DFT results

Task: estimate the r2SCAN+rVV10, from the elastic constants result for CdBeGe2P4 (I-4).
Answer: longitudinal elastic wave velocity of the polycrystalline aggregate 6.08 km/s, polycrystalline transverse sound velocity 3.53 km/s and θ_D from the elastic constants C_ij 429 K

Task: estimate the r2SCAN, from the elastic constants result for SiTeS (P2_1/c).
Answer: longitudinal elastic wave velocity of the polycrystalline aggregate 2.10 km/s, polycrystalline transverse sound velocity 1.18 km/s and θ_D from the elastic constants C_ij 102 K

Q: What does r2SCAN+U, from the elastic constants give for Gd4Au2O9 (Pbcn)?
A: The longitudinal elastic wave velocity of the polycrystalline aggregate is 4.76 km/s, the polycrystalline transverse sound velocity is 2.51 km/s and the θ_D from the elastic constants C_ij is 348 K.

Q: What does r2SCAN+U, from the elastic constants give for Zn3In2Te6 (C2)?
A: The longitudinal elastic wave velocity of the polycrystalline aggregate is 3.27 km/s, the polycrystalline transverse sound velocity is 1.85 km/s and the θ_D from the elastic constants C_ij is 190 K.

Task: estimate the r2SCAN, from the elastic constants result for Mo2Na2O7 (Cmce).
Answer: longitudinal elastic wave velocity of the polycrystalline aggregate 4.82 km/s, polycrystalline transverse sound velocity 2.68 km/s and θ_D from the elastic constants C_ij 357 K

Q: What does r2SCAN+U, from the elastic constants give for V3K2O8 fresnoite?
A: The longitudinal elastic wave velocity of the polycrystalline aggregate is 4.84 km/s, the polycrystalline transverse sound velocity is 2.58 km/s and the θ_D from the elastic constants C_ij is 308 K.

Task: estimate the r2SCAN, from the elastic constants result for BaBS3 (P2_1/c).
Answer: longitudinal elastic wave velocity of the polycrystalline aggregate 3.36 km/s, polycrystalline transverse sound velocity 1.64 km/s and θ_D from the elastic constants C_ij 170 K

Q: What does r2SCAN+rVV10, from the elastic constants give for GaInAg2Te2Se2 (C2)?
A: The longitudinal elastic wave velocity of the polycrystalline aggregate is 3.43 km/s, the polycrystalline transverse sound velocity is 1.56 km/s and the θ_D from the elastic constants C_ij is 169 K.

Q: What does r2SCAN, from the elastic constants give for Na2Se2O7 (P-1)?
A: The longitudinal elastic wave velocity of the polycrystalline aggregate is 3.86 km/s, the polycrystalline transverse sound velocity is 2.15 km/s and the θ_D from the elastic constants C_ij is 290 K.

Q: What does r2SCAN+U, from the elastic constants give for PbVO3 (P4mm)?
A: The longitudinal elastic wave velocity of the polycrystalline aggregate is 4.10 km/s, the polycrystalline transverse sound velocity is 2.46 km/s and the θ_D from the elastic constants C_ij is 323 K.

Task: estimate the r2SCAN, from the elastic constants result for Mg2Si (Fm-3m).
Answer: longitudinal elastic wave velocity of the polycrystalline aggregate 7.95 km/s, polycrystalline transverse sound velocity 5.06 km/s and θ_D from the elastic constants C_ij 598 K
Measurements on it find a Debye temperature of 450 K.

Task: estimate the r2SCAN, from the elastic constants result for RuP4 (C2221).
Answer: longitudinal elastic wave velocity of the polycrystalline aggregate 8.10 km/s, polycrystalline transverse sound velocity 4.95 km/s and θ_D from the elastic constants C_ij 643 K

Task: estimate the r2SCAN+rVV10, from the elastic constants result for MgSb2Se4 (C2/m).
Answer: longitudinal elastic wave velocity of the polycrystalline aggregate 2.90 km/s, polycrystalline transverse sound velocity 1.52 km/s and θ_D from the elastic constants C_ij 157 K

Q: What does r2SCAN+rVV10, from the elastic constants give for ZnMg2Te3 (Cc)?
A: The longitudinal elastic wave velocity of the polycrystalline aggregate is 3.83 km/s, the polycrystalline transverse sound velocity is 1.92 km/s and the θ_D from the elastic constants C_ij is 200 K.

Q: What does r2SCAN, from the elastic constants give for AsN9 (P2_1/c)?
A: The longitudinal elastic wave velocity of the polycrystalline aggregate is 2.66 km/s, the polycrystalline transverse sound velocity is 1.58 km/s and the θ_D from the elastic constants C_ij is 211 K.

Task: estimate the r2SCAN, from the elastic constants result for HgYCsSe3 (Cmcm).
Answer: longitudinal elastic wave velocity of the polycrystalline aggregate 2.85 km/s, polycrystalline transverse sound velocity 1.67 km/s and θ_D from the elastic constants C_ij 169 K

Task: estimate the r2SCAN, from the elastic constants result for Gd4O4Se3 (Amm2).
Answer: longitudinal elastic wave velocity of the polycrystalline aggregate 4.30 km/s, polycrystalline transverse sound velocity 2.16 km/s and θ_D from the elastic constants C_ij 266 K

Task: estimate the r2SCAN, from the elastic constants result for Zn4MgO5 (P3m1).
Answer: longitudinal elastic wave velocity of the polycrystalline aggregate 6.28 km/s, polycrystalline transverse sound velocity 2.92 km/s and θ_D from the elastic constants C_ij 429 K

Task: estimate the r2SCAN, from the elastic constants result for Ca5Ta4O15 (P-3c1).
Answer: longitudinal elastic wave velocity of the polycrystalline aggregate 6.45 km/s, polycrystalline transverse sound velocity 3.61 km/s and θ_D from the elastic constants C_ij 515 K

Task: estimate the r2SCAN, from the elastic constants result for W3Si4 (I4/mmm).
Answer: longitudinal elastic wave velocity of the polycrystalline aggregate 6.64 km/s, polycrystalline transverse sound velocity 4.10 km/s and θ_D from the elastic constants C_ij 560 K

Q: What does r2SCAN, from the elastic constants give for HgGd2O4 (P-3m1)?
A: The longitudinal elastic wave velocity of the polycrystalline aggregate is 4.11 km/s, the polycrystalline transverse sound velocity is 1.48 km/s and the θ_D from the elastic constants C_ij is 163 K.

Q: What does r2SCAN+U, from the elastic constants give for α-Mn3O4?
A: The longitudinal elastic wave velocity of the polycrystalline aggregate is 6.59 km/s, the polycrystalline transverse sound velocity is 3.21 km/s and the θ_D from the elastic constants C_ij is 473 K.

Task: estimate the r2SCAN, from the elastic constants result for chalcopyrite SnBeP2.
Answer: longitudinal elastic wave velocity of the polycrystalline aggregate 6.20 km/s, polycrystalline transverse sound velocity 3.73 km/s and θ_D from the elastic constants C_ij 451 K

Q: What does r2SCAN, from the elastic constants give for YInB2O6 (R-3)?
A: The longitudinal elastic wave velocity of the polycrystalline aggregate is 7.22 km/s, the polycrystalline transverse sound velocity is 3.74 km/s and the θ_D from the elastic constants C_ij is 548 K.

Task: estimate the r2SCAN+U, from the elastic constants result for TiNi4GeO8 (F-43m).
Answer: longitudinal elastic wave velocity of the polycrystalline aggregate 7.41 km/s, polycrystalline transverse sound velocity 3.79 km/s and θ_D from the elastic constants C_ij 582 K

Q: What does r2SCAN, from the elastic constants give for KNbO2(SeO4)·H2O (P2_1/c)?
A: The longitudinal elastic wave velocity of the polycrystalline aggregate is 4.10 km/s, the polycrystalline transverse sound velocity is 2.26 km/s and the θ_D from the elastic constants C_ij is 313 K.

Q: What does r2SCAN, from the elastic constants give for Mg2CaP2 (P-3m1)?
A: The longitudinal elastic wave velocity of the polycrystalline aggregate is 7.27 km/s, the polycrystalline transverse sound velocity is 4.45 km/s and the θ_D from the elastic constants C_ij is 525 K.

Task: estimate the r2SCAN, from the elastic constants result for HfSi2O6 (C2/c).
Answer: longitudinal elastic wave velocity of the polycrystalline aggregate 6.25 km/s, polycrystalline transverse sound velocity 3.58 km/s and θ_D from the elastic constants C_ij 504 K

Q: What does r2SCAN, from the elastic constants give for Sn3Ca2O8 (C2/m)?
A: The longitudinal elastic wave velocity of the polycrystalline aggregate is 6.05 km/s, the polycrystalline transverse sound velocity is 3.14 km/s and the θ_D from the elastic constants C_ij is 430 K.

Task: estimate the r2SCAN, from the elastic constants result for zinc-blende BeS (F-43m).
Answer: longitudinal elastic wave velocity of the polycrystalline aggregate 8.98 km/s, polycrystalline transverse sound velocity 5.44 km/s and θ_D from the elastic constants C_ij 731 K

Task: estimate the r2SCAN, from the elastic constants result for AlLa5Si2O13 (Pm).
Answer: longitudinal elastic wave velocity of the polycrystalline aggregate 6.09 km/s, polycrystalline transverse sound velocity 3.19 km/s and θ_D from the elastic constants C_ij 438 K

Task: estimate the r2SCAN+rVV10, from the elastic constants result for In2AgAsS2 (I-4m2).
Answer: longitudinal elastic wave velocity of the polycrystalline aggregate 4.04 km/s, polycrystalline transverse sound velocity 1.83 km/s and θ_D from the elastic constants C_ij 206 K